Computed values

At the DFT-PBEsol level, a (001)-oriented surface of B1 KCl (18.7 Å thick film) shows an electron affinity of 1.21 eV. In experiments on KCl (Fm-3m), the electron affinity is 0.38 eV (single crystal, additively coloured crystal with K colloids, 300-450 C, assuming metal work function 2.2 eV, electronic conductivity temperature dependence).
According to DFT-PBE, the point defect $\mathrm{B_{S}}$ in cubic Pt$_{3}$Bi$_{2}$S$_{2}$ (space group I2$_{1}$3, No. 199) (1 out of 8) has a density of states within about 0.4 eV of the Fermi level of 0.284 states/eV per atom.
At the r²SCAN+SOC level, a (010)-oriented surface of orthorhombic TaWSi$_{4}$ (space group Cmmm, No. 65) (11.9 Å thick film) shows a density of states within about 0.2 eV of the Fermi level of 0.347 states/eV per atom.
According to SevenNet-0 (machine-learned potential), trigonal PtNiCuAl$_{2}$ (space group P3m1, No. 156) has a volume of 14.8 Å³ per atom.
At the DFT-PBE level, a (111)-oriented surface of cubic Mn$_{3}$Ge (space group Pm$\bar{3}$m, No. 221) (8.3 Å thick film) shows a density of states within about 0.2 eV of the Fermi level of 1.132 states/eV per atom, a spin polarisation near the Fermi level of -3.23 % and a largest spin moment on one atom of 2.412 μB.
At the DFT-PBE level, the (010) surface of ZrNbZn2 (space group Amm2) (6.3 Å film) shows a surface energy of 1.56 J/m².
According to DFT-PBEsol, a (010)-oriented surface of orthorhombic NbRu$_{3}$Al$_{2}$ (space group Cmmm, No. 65) (6.4 Å thick film) has a density of states within about 0.2 eV of the Fermi level of 0.532 states/eV per atom.
At the DFT-r2SCAN level, a (111)-oriented surface of cubic K$_{2}$S (space group Fm$\bar{3}$m, No. 225) (8.5 Å thick film) shows a computed band gap of 2.51 eV.
According to PBE+D3(BJ), the point defect $\mathrm{Bi_{S}}$ (site 2 of 2) in monoclinic BaSrS$_{2}$O$_{6}$ (space group Pm, No. 6) (12.5% Bi-doped) has a largest spin moment on one atom of 0.235 μB.
At the DFT-r2SCAN level, monoclinic Pb$_{2}$Ge$_{2}$SeS$_{2}$Te$_{3}$ (space group Cm, No. 8) shows a density of states within about 0.4 eV of the Fermi level of 0.364 states/eV per atom.
According to DFT-PBEsol, orthorhombic Al$_{4}$NAs$_{2}$Sb (space group Pmm2, No. 25) has a density of states within about 0.4 eV of the Fermi level of 0.091 states/eV per atom.
At the PBE+D3(BJ) level, an ultrathin sheet of monoclinic MoSeTe (space group Cm, No. 8) (number of layers: 1) shows a formation energy of -0.33 eV per atom.
According to DFT-r2SCAN, monoclinic MnSnAs$_{2}$O$_{8}$ (space group C2/m, No. 12) has a computed band gap of 0.46 eV.
According to DFT-r2SCAN, an ultrathin sheet of C has a lattice constant a of 2.456 Å and a height between the outermost atoms of 0.000 Å.
According to DFT-PBEsol, a (110)-oriented surface of orthorhombic TiSnS$_{4}$ (space group Imma, No. 74) (10.0 Å thick film) has an ionization potential of 6.20 eV.
According to DFT (LDA), a (110)-oriented surface of tetragonal NbP (space group I4$_{1}$md, No. 109) (3.5 Å thick film) has a work function of 4.56 eV.
According to DFT-PBEsol, a (11$\bar{2}$0)-oriented surface of rhombohedral InAlAsSb (space group R3m, No. 160) (4.4 Å thick film) has an ionization potential of 5.25 eV.
At the DFT-PBEsol level, the point defect $\mathrm{V_{Si}}^{0}$ in thortveitite-type In$_{2}$Si$_{2}$O$_{7}$ (33-atom supercell, elemental reference states) (remark: doubtful: it includes the strain energy of another functional's geometry) shows a formation energy of 15.62 eV.
At the DFT-PBE level, a (001)-oriented film of Cu (about 7 Å thick, with cobalt in place of the outermost copper) shows a density of states within about 0.2 eV of the Fermi level of 1.178 states/eV per atom, a spin polarisation near the Fermi level of -73.47 % and a largest spin moment on one atom of 1.891 μB.
At the DFT-PBEsol level, trigonal Cd$_{2}$PI (space group P3m1, No. 156) shows a formation energy of -0.26 eV per atom.
At the SCAN level, Ga4SbAs2P (space group P-42m) (remark: doubtful: it includes the strain energy of another functional's geometry) shows a formation energy of -0.29 eV per atom.
According to DFT-PBE, the point defect $\mathrm{V_{Li}}^{0}$ (site 2 of 2) in tetragonal Li$_{3}$In (space group I4/mmm, No. 139) (32-atom simulation cell) has a density of states within about 0.4 eV of the Fermi level of 0.406 states/eV per atom.
At the DFT-PBE level, the point defect $\mathrm{Cl_{Te}}$ (3-fold site) in trigonal SnGe$_{2}$SeTe$_{2}$ (space group P3m1, No. 156) (1 out of 8) shows a substitution energy of 0.14 eV.
At the DFT-PBEsol level, orthorhombic HfSnO$_{4}$ (space group P2$_{1}$2$_{1}$2, No. 18) shows a highest zone-centre vibration of the computed cell of 748.5 cm⁻¹.
According to DFT (LDA), a (110) film of MnZnS2 (about 7 Å thick ({100} on the underlying cubic axes)) has a net magnetic moment of 1.09 μB per atom.
At the DFT-PBEsol level, a (100)-oriented surface of FeB-type HfSi (6.8 Å thick film) shows a work function of 2.93 eV.
At the DFT-r2SCAN level, a (010)-oriented surface of orthorhombic Ta$_{3}$WMo$_{2}$ (space group Amm2, No. 38) (6.4 Å thick film) shows a mean distance to the nearest neighbour of 2.572 Å, a distance between the film's outermost nuclei of 4.769 Å and a shortest distance between two atoms of 2.474 Å.
According to DFT-PBE, tetragonal BaSr$_{3}$Ca$_{2}$Mo$_{2}$O$_{12}$ (space group P$\bar{4}$m2, No. 115) (remark: doubtful) has a mean electron effective mass of 0.89 electron masses.
At the DFT-PBEsol level, a (001)-oriented surface of monoclinic ordered Si$_{0.5}$Ge$_{0.5}$ (space group C2/c, No. 15) (H-passivated thin film, t = 5.6 Å) shows an ionization potential of 5.26 eV.
At the DFT-PBE level, the point defect $\mathrm{V_{N}}^{0}$ (next to 6 Hf) in cubic Hf$_{3}$NbN$_{4}$ (space group Pm$\bar{3}$m, No. 221) (32-atom supercell, elemental reference states) shows a formation energy of 3.12 eV.
At the DFT-PBE level, trigonal Zn$_{4}$Hg$_{4}$S$_{4}$Te$_{3}$Se (space group P3m1, No. 156) shows a volume of 27.4 Å³ per atom.
According to DFT-PBEsol, a (11$\bar{2}$0)-oriented surface of trigonal Al$_{3}$PAs$_{2}$ (space group P3m1, No. 156) (7.9 Å thick film) has a mean distance to the nearest neighbour of 2.391 Å, a distance between the film's outermost nuclei of 6.560 Å and a shortest distance between two atoms of 2.328 Å.